Task: estimate the HSE06 hybrid DFT result for a silicon–vacancy defect pair (Si(Hf)–V(Hf)) in monoclinic hafnium(IV) oxide [P2_1/c] (remark: Si_Hf–v_Hf(-4) may not be converged; Si_Hf–v_Hf can rearrange into a lower defect; v_Hf(-4) may not be converged).
Answer: pair binding energy (energy released on pairing) for (Si(Hf)-V(Hf)) (q = -4) formed from Si(Hf) (q = 0) + V(Hf) (q = -4) 2.36 eV